{"compound": "SrBi2Ta2O9", "space_group": "Cmc21", "method": "r²SCAN+rVV10", "hole effective mass along the c axis [m_0]": 2.6, "hole mass along the b-axis [m_0]": 3.8}